Task: estimate the r2SCAN result for NiIn3 (space group P4_2/mnm).
Answer: ρ_calc 7.93 g/cc, energy above the convex hull of competing phases 55 meV atom⁻¹, cohesive energy 3.06 eV per atom and Fermi-level density of states 0.43 per eV per atom

Q: What does r2SCAN give for Pr2Y3Pt2Bi (space group I-42m)?
A: The ρ_calc is 8.62 g/cc, the energy above the convex hull of competing phases is 51 meV atom⁻¹ and the Fermi-level density of states is 0.92 per eV per atom.

Q: What does r²SCAN+rVV10 give for Mo2Sb2O11 (space group R32)?
A: The ρ_calc is 4.73 g/cc, the energy above the convex hull of competing phases is 28 meV atom⁻¹ and the cohesive energy is 5.05 eV per atom.

Task: estimate the r²SCAN+rVV10 result for TlYTe2 (space group R-3m).
Answer: ρ_calc 6.67 g/cc and cohesive energy 4.17 eV per atom
Measurements on TlYTe2 (R-3m) find a density of 6.49 g/cm³ (α-NaFeO2 type, X-ray density).

Q: What does r2SCAN give for Ba2RuGe3 (space group P-62m)?
A: The ρ_calc is 5.73 g/cc, the energy above the convex hull of competing phases is 255 meV atom⁻¹, the cohesive energy is 4.04 eV per atom and the Fermi-level density of states is 0.68 per eV per atom.

Task: estimate the r2SCAN result for InBO3 (space group C2).
Answer: ρ_calc 5.68 g/cc, energy above the convex hull of competing phases 108 meV atom⁻¹ and cohesive energy 5.57 eV per atom

Task: estimate the r²SCAN+rVV10 result for Sr3SnI2 (space group Immm).
Answer: ρ_calc 4.42 g/cc, energy above the convex hull of competing phases 14 meV atom⁻¹ and cohesive energy 3.38 eV per atom

Task: estimate the r2SCAN result for Mo3ReSi8 (space group Pmn2_1).
Answer: ρ_calc 6.93 g/cc, energy above the convex hull of competing phases 23 meV atom⁻¹, cohesive energy 5.57 eV per atom and Fermi-level density of states 0.14 per eV per atom

Task: estimate the r²SCAN+U result for Tl2CoTeO7 (space group Imma).
Answer: ρ_calc 8.60 g/cc, energy above the convex hull of competing phases 27 meV atom⁻¹ and Fermi-level density of states 0.02 per eV per atom

Task: estimate the r²SCAN+U+rVV10 result for Ca3Ni2O6 (space group R-3c).
Answer: ρ_calc 4.54 g/cc and energy above the convex hull of competing phases -18 meV atom⁻¹

Task: estimate the r2SCAN result for ordered ZrW1.25Mo0.75 (space group R-3m).
Answer: ρ_calc 11.81 g/cc, energy above the convex hull of competing phases 1 meV atom⁻¹, cohesive energy 6.76 eV per atom and Fermi-level density of states 0.47 per eV per atom

Q: What does r²SCAN+rVV10 give for TlAgCd2As2S6 (space group I-42m)?
A: The ρ_calc is 5.03 g/cc and the cohesive energy is 3.15 eV per atom.